Calculated properties

Task: estimate the r2SCAN ΔSCF on r2SCAN+rVV10 geometries result for a Cl atom (bonded to Si of the surface; one of 2 alike) of reacted MoCl5 (split into Cl3Mo (on Si) and 2 × Cl (on Si)) on clean (100) surface of silicon with p(2×2) ordering of buckled dimers (coverage 0.85 × 10¹⁴ cm⁻²) (remark: its lab check passed, but had no case like this; other products may be lower).
Answer: core-level Cl 2p3/2 binding energy (from the vacuum level of the adsorbate-free surface, calibrated to one measured line) 204.04 eV

Task: estimate the PBEsol ΔSCF on r2SCAN+rVV10 geometries result for a Cl atom (bonded to Mo) of intact adsorbed MoCl5 on clean Rh(111) surface (coverage 1.01 × 10¹⁴ cm⁻²) (remark: its lab check passed, but had no case like this; includes a rearrangement of the slab; a charge-transfer final state, so the main line may lie higher).
Answer: core-level Cl 2p3/2 binding energy (from the Fermi level, calibrated to one measured line) 197.47 eV

Q: What does RPBE ΔSCF on r2SCAN+rVV10 geometries give for a Cl atom (bonded to 3 Ti of the surface) of reacted SiMe3Cl (split into C3H7Si (on Ti), 2 × H (on Ti) and Cl (on Ti)) on clean Ti(0001) surface (coverage 0.84 × 10¹⁴ cm⁻²) (remark: its lab check passed, but had no case like this; other products may be lower)?
A: The core-level Cl 2p3/2 binding energy (from the Fermi level, calibrated to one measured line) is 199.57 eV.

Q: What does r2SCAN ΔSCF on r2SCAN+rVV10 geometries give for a surface Cl atom (bonded to In of the adsorbate; 1.5 Å above the adsorbate-free surface's top heavy atom) beside reacted InMe3 (split into CH3ClIn (with Cl from the slab, on Si) and C2H6 (with no bond to the surface)) on Cl-terminated Si0.5Ge0.5(100)-(2×1) (one Cl per dimer atom) (coverage 0.82 × 10¹⁴ cm⁻²) (remark: its lab check passed, but had no case like this; one random arrangement of the alloy; other products may be lower)?
A: The core-level Cl 2p3/2 binding energy (from the vacuum level of the adsorbate-free surface, calibrated to one measured line) is 203.24 eV.

Q: What does PBEsol ΔSCF on r2SCAN+rVV10 geometries give for a Cl atom (in CH3AlCl; bonded to Al) of reacted AlMe2Cl (split into CH3AlCl2 (with Cl from the slab, on Cl) and CH3 (on Si)) on Cl-terminated α-cristobalite SiO2(101) (4.9 Cl/nm²) (coverage 0.61 × 10¹⁴ cm⁻²) (remark: its lab check passed, but had no case like this; other products may be lower)?
A: The core-level Cl 2p3/2 binding energy (from the vacuum level of the adsorbate-free surface, calibrated to one measured line) is 204.66 eV.

Task: estimate the r2SCAN ΔSCF on r2SCAN+rVV10 geometries result for a Cl atom (bonded to Mo; accepting an H bond from O; one of 4 alike) of intact adsorbed MoOCl4 on OH-terminated anatase TiO2(001) (4.7 terminal OH nm⁻²) (coverage 0.78 × 10¹⁴ cm⁻²) (remark: its lab check passed, but had no case like this; the real surface's full reconstruction is left out).
Answer: core-level Cl 2p3/2 binding energy (from the vacuum level of the adsorbate-free surface, calibrated to one measured line) 204.40 eV

Q: What does r2SCAN ΔSCF on r2SCAN+rVV10 geometries give for a Cl atom (bonded to Ti of the surface) of reacted SiH3Cl (split into SiH3 (on Si and Ti) and Cl (on Ti)) on pristine C54 TiSi2(001) (coverage 0.64 × 10¹⁴ cm⁻²) (remark: its lab check passed, but had no case like this; the thin slab distorts; the surface is metastable, as it has a lower form; other products may be lower)?
A: The core-level Cl 2p3/2 binding energy (from the Fermi level, calibrated to one measured line) is 198.01 eV.

Q: What does r2SCAN ΔSCF on r2SCAN+rVV10 geometries give for a Cl atom (bonded to Zr, and to Hf of the surface) of intact adsorbed ZrCl4 on fluorinated (-111) surface of monoclinic HfO2 with 18.3 F atoms per nm² (coverage 0.76 × 10¹⁴ cm⁻²) (remark: its lab check passed, but had no case like this; the surface is metastable, as it has a lower form; partly dissociated, with a bond stretched by over 18%)?
A: The core-level Cl 2p3/2 binding energy (from the vacuum level of the adsorbate-free surface, calibrated to one measured line) is 204.75 eV.

Q: What does r2SCAN ΔSCF on r2SCAN+rVV10 geometries give for a Cl atom (in Cl2HSi; bonded to Si; Cl-Si 2.07 Å) of reacted SiHCl3 (split into Cl2HSi (on O) and Cl (on Zn)) on fluorinated wurtzite ZnO(10-10), with 11.9 F per nm² (coverage 0.75 per nm²) (remark: its lab check passed, but had no case like this; the surface is metastable, as it has a lower form; other products may be lower)?
A: The core-level Cl 2p3/2 binding energy (from the vacuum level of the adsorbate-free surface, calibrated to one measured line) is 206.98 eV.

Task: estimate the PBEsol ΔSCF on r2SCAN+rVV10 geometries result for a Cl atom (in Cl2OW; bonded to W, and to Al of the surface) of reacted WOCl4 (split into Cl2OW (on Al and O) and 2 × Cl (on Al)) on pristine α-Al2O3(0001) (coverage 0.73 × 10¹⁴ cm⁻²) (remark: its lab check passed, but had no case like this; other products may be lower).
Answer: core-level Cl 2p3/2 binding energy (from the vacuum level of the adsorbate-free surface, calibrated to one measured line) 204.99 eV

Q: What does PBEsol ΔSCF on r2SCAN+rVV10 geometries give for a Cl atom (in Cl3Si; bonded to Si; one of 2 alike) of reacted SiHCl3 (split into Cl3Si (on Pd) and H (on Pd)) on clean Pd(111) surface (coverage 0.95 × 10¹⁴ cm⁻²) (remark: its lab check passed, but had no case like this; other products may be lower)?
A: The core-level Cl 2p3/2 binding energy (from the Fermi level, calibrated to one measured line) is 198.26 eV.

Q: What does PBEsol ΔSCF on r2SCAN+rVV10 geometries give for a Cl atom (bonded to 2 Ga of the surface) of reacted SiHCl3 (split into Cl2HSi (on Ga and O) and Cl (on Ga)) on beta-Ga2O3 (010) (clean surface) (coverage 0.73 × 10¹⁴ cm⁻²) (remark: its lab check passed, but had no case like this; the surface is metastable, as it has a lower form; other products may be lower)?
A: The core-level Cl 2p3/2 binding energy (from the vacuum level of the adsorbate-free surface, calibrated to one measured line) is 205.45 eV.

Q: What does PBEsol ΔSCF on r2SCAN+rVV10 geometries give for a Cl atom (in Cl3Mo; bonded to Mo, and to Ir of the surface; one of 2 alike) of the adsorbed product of the step MoCl4* → MoCl3* + Cl* (earlier: MoCl5 dissociates at its bond to Cl) on clean Ir(111) surface (coverage 0.98 × 10¹⁴ cm⁻²) (remark: its lab check passed, but had no case like this; the product may have lower forms)?
A: The core-level Cl 2p3/2 binding energy (from the Fermi level, calibrated to one measured line) is 198.52 eV.

Task: estimate the r2SCAN ΔSCF on r2SCAN+rVV10 geometries result for a Cl atom (in Cl2MoO; bonded to Mo, and to Si of the surface) of reacted MoOCl4 (split into Cl2MoO (on Co and Si), Cl (on Si) and Cl (on Co and Si)) on clean CoSi2(111) surface with Si–Co–Si trilayer termination (coverage 0.91 × 10¹⁴ cm⁻²) (remark: its lab check passed, but had no case like this; other products may be lower).
Answer: core-level Cl 2p3/2 binding energy (from the Fermi level, calibrated to one measured line) 198.41 eV

Q: What does PBEsol ΔSCF on r2SCAN+rVV10 geometries give for a Cl atom (in AlCl2; bonded to Al) of the adsorbed product of the step AlCl3 → AlCl2* + Cl* on bare Pt(111) (coverage 0.94 per nm²) (remark: its lab check passed, but had no case like this; the program warned about the relaxation's electronic state; the product may have lower forms)?
A: The core-level Cl 2p3/2 binding energy (from the Fermi level, calibrated to one measured line) is 198.21 eV.

Task: estimate the r2SCAN ΔSCF on r2SCAN+rVV10 geometries result for a Cl atom (in Cl3OW; bonded to W, and to 2 Mo of the surface) of reacted WOCl4 (split into Cl3OW (on Mo) and Cl (on Mo)) on clean Mo(110) surface (coverage 0.89 × 10¹⁴ cm⁻²) (remark: its lab check passed, but had no case like this; other products may be lower).
Answer: core-level Cl 2p3/2 binding energy (from the Fermi level, calibrated to one measured line) 199.76 eV

Q: What does r2SCAN ΔSCF on r2SCAN+rVV10 geometries give for a Cl atom (in Cl3Nb; bonded to Nb, and to Ni of the surface) of reacted NbCl5 (split into Cl3Nb (on Ni and Si), Cl (on Si) and Cl (on Ni and Si)) on bare NiSi (010) substrate (Pnma axes, b < a, c) (coverage 0.89 × 10¹⁴ cm⁻²) (remark: its lab check passed, but had no case like this; the thin slab distorts; the surface is metastable, as it has a lower form; other products may be lower)?
A: The core-level Cl 2p3/2 binding energy (from the Fermi level, calibrated to one measured line) is 198.24 eV.

Q: What does RPBE ΔSCF on r2SCAN+rVV10 geometries give for a Cl atom (bonded to Hf, and to Ru of the surface; one of 2 alike) of intact adsorbed HfCp2Cl2 on bare Ru(0001) (coverage 0.99 per nm²) (remark: its lab check passed, but had no case like this; partly dissociated, with a bond stretched by over 18%)?
A: The core-level Cl 2p3/2 binding energy (from the Fermi level, calibrated to one measured line) is 198.79 eV.

Q: What does r2SCAN ΔSCF on r2SCAN+rVV10 geometries give for a Cl atom (bonded to Nb, and to Al of the surface; one of 4 alike) of intact adsorbed NbCl5 on clean NiAl(110) (coverage 1.08 × 10¹⁴ cm⁻²) (remark: its lab check passed, but had no case like this)?
A: The core-level Cl 2p3/2 binding energy (from the Fermi level, calibrated to one measured line) is 198.46 eV.

Q: What does r2SCAN ΔSCF on r2SCAN+rVV10 geometries give for a Cl atom (in Cl3Si; bonded to Si, and to Co of the surface; one of 2 alike) of the adsorbed product of the step SiCl4 → SiCl3* + Cl* on bare Co(0001) (coverage 1.19 per nm²) (remark: its lab check passed, but had no case like this; the product may have lower forms)?
A: The core-level Cl 2p3/2 binding energy (from the Fermi level, calibrated to one measured line) is 198.93 eV.

Task: estimate the r2SCAN ΔSCF on r2SCAN+rVV10 geometries result for a Cl atom (bonded to Ge of the surface) of reacted SiH3Cl (split into SiH3 (on Ge) and Cl (on Ge)) on clean (100) surface of germanium with p(2×2) ordering of buckled dimers (coverage 0.78 × 10¹⁴ cm⁻²) (remark: its lab check passed, but had no case like this; other products may be lower).
Answer: core-level Cl 2p3/2 binding energy (from the vacuum level of the adsorbate-free surface, calibrated to one measured line) 203.09 eV

Q: What does RPBE ΔSCF on r2SCAN+rVV10 geometries give for a Cl atom (in AlCl2; bonded to Al) of the adsorbed product of the step AlCl3 → AlCl2* + Cl* on clean Cu(111) surface (coverage 1.14 × 10¹⁴ cm⁻²) (remark: its lab check passed, but had no case like this; the product may have lower forms)?
A: The core-level Cl 2p3/2 binding energy (from the Fermi level, calibrated to one measured line) is 198.67 eV.

Q: What does HSE06 ΔSCF on r2SCAN+rVV10 geometries give for a Cl atom (in Cl3Si; bonded to Si; one of 6 alike) of the adsorbed product of the step Si2Cl6 → SiCl3* + SiCl3* (SiCl3 = trichlorosilyl) on clean GaAs(110) (coverage 0.74 × 10¹⁴ cm⁻²) (remark: its lab check passed, but had no case like this; the product may have lower forms)?
A: The core-level Cl 2p3/2 binding energy (from the vacuum level of the adsorbate-free surface, calibrated to one measured line) is 204.25 eV.

Q: What does HSE06 ΔSCF on r2SCAN+rVV10 geometries give for a Cl atom (in Cl2HSi; bonded to Si) of reacted SiHCl3 (split into Cl2HSi (on Al and N) and Cl (on Al)) on bare AlN(10-10) (coverage 1.08 per nm²) (remark: its lab check passed, but had no case like this; other products may be lower)?
A: The core-level Cl 2p3/2 binding energy (from the vacuum level of the adsorbate-free surface, calibrated to one measured line) is 204.79 eV.

Task: estimate the r2SCAN ΔSCF on r2SCAN+rVV10 geometries result for a Cl atom (bonded to Zr; accepting 2 H bonds from O; one of 4 alike) of intact adsorbed ZrCl4 on β-Si3N4(0001) with 6.0 OH and 6.0 NH per nm² (coverage 0.67 per nm²) (remark: its lab check passed, but had no case like this; the surface is metastable, as it has a lower form; a bond of the surface opens).
Answer: core-level Cl 2p3/2 binding energy (from the vacuum level of the adsorbate-free surface, calibrated to one measured line) 204.31 eV

Task: estimate the PBEsol ΔSCF on r2SCAN+rVV10 geometries result for a Cl atom (bonded to In of the surface) of the adsorbed product of the step MoO2Cl2 → MoO2Cl* + Cl* on clean InAs(110) (coverage 0.64 × 10¹⁴ cm⁻²) (remark: its lab check passed, but had no case like this; the product may have lower forms).
Answer: core-level Cl 2p3/2 binding energy (from the vacuum level of the adsorbate-free surface, calibrated to one measured line) 202.48 eV